Calculated properties

When monoclinic MgAu2F8 (P2_1/c, no. 14) is calculated with r2SCAN, the strongest infrared line is 572 cm-1, the strongest infrared line's intensity is 689 km/mol, the total infrared intensity is 2270 km/mol and the highest polar longitudinal frequency is 660 cm-1.